Computed values

We ran DFT (r2SCAN) on LiTlCl2 (space group Cmcm) (+1.5% biaxial strain in the (010) plane) and found that its mean high-frequency relative permittivity is 3.380 and its n∞ (orientational average) is 1.839.
When PtCl3I (space group C2/m, No. 12) is calculated with r2SCAN+D3(BJ) (remark: doubtful), the mean high-frequency relative permittivity is 7.416 and the n∞ (orientational average) is 2.723.
When Sr3BPO3 (space group P63/mmc, No. 194) is calculated with r2SCAN+D3(BJ), the mean high-frequency relative permittivity is 4.384, the n∞ (orientational average) is 2.094 and the ne − no is -0.085.
When SrZrAsPO8 (space group Cm, No. 8) is calculated with DFT-PBEsol, the mean high-frequency relative permittivity is 3.243 and the n∞ (orientational average) is 1.801.
We ran DFT-PBEsol on ZnAlSbTe (space group R3m) (-1% uniaxial strain along [1-100]) (remark: doubtful) and found that its mean high-frequency relative permittivity is 10.49 and its n∞ (orientational average) is 3.239.
We ran DFT (r2SCAN) on Mg2Cd3S5 (space group Cm) and found that its mean high-frequency relative permittivity is 4.691 and its n∞ (orientational average) is 2.166.
When ScInW2O8 (space group P-3m1, No. 164) is calculated with DFT (LDA), the mean high-frequency relative permittivity is 3.628, the n∞ (orientational average) is 1.905 and the ne − no is -0.082.
When Rb2NbSeBr3Cl2 (space group Fmm2, No. 42) is calculated with r2SCAN+D3(BJ)-ATM, the mean high-frequency relative permittivity is 3.772 and the n∞ (orientational average) is 1.942.
When CaAg2Te2 (space group P-3m1) is calculated with DFT-PBEsol (remark: doubtful), the mean high-frequency relative permittivity is 9.963 and the n∞ (orientational average) is 3.156.
We ran r2SCAN+D3(BJ)-ATM on orthorhombic LaYO3 (ε_biax = -2.4% in the (001) plane) and found that its mean high-frequency relative permittivity is 4.281 and its n∞ (orientational average) is 2.069.
We ran AK13 on Al4S4TeSe (space group Imm2) and found that its mean high-frequency relative permittivity is 4.097 and its n∞ (orientational average) is 2.024.
When Na2LiPSe4 (space group I-4, No. 82) is calculated with AM05, the mean high-frequency relative permittivity is 5.054 and the n∞ (orientational average) is 2.248.
When In3AlP3As (space group Amm2, No. 38) is calculated with DFT-PBEsol (remark: doubtful), the mean high-frequency relative permittivity is 10.93 and the n∞ (orientational average) is 3.306.
When BaO4Br2 (space group Ccce, No. 68) is calculated with SOGGA, the mean high-frequency relative permittivity is 3.438 and the n∞ (orientational average) is 1.854.
When K4PdPtS4 (space group Cm, No. 8) is calculated with DFT (r2SCAN), the mean high-frequency relative permittivity is 4.955 and the n∞ (orientational average) is 2.226.
When SrInP (space group P3m1, No. 156) is calculated with DFT-PBEsol (remark: doubtful), the mean high-frequency relative permittivity is 12.76 and the n∞ (orientational average) is 3.572.